SrPtAs2O5 [Cmc21] | r2SCAN meta-GGA | net magnetization 0.00 μ_B/atom
Co$_{11}$O$_{9}$(TeO$_{3}$)$_{2}$ [No. 2] | r2SCAN+U+rVV10 | net magnetization 0.00 μ_B/atom